{"formula": "BaSr2Nb3O9", "sg": "#123", "case": "-1.5% biaxial strain in the (001) plane", "xc": "PET-MAD-S 1.6 (machine-learned potential)", "V/N [Å^3/atom]": 13.1}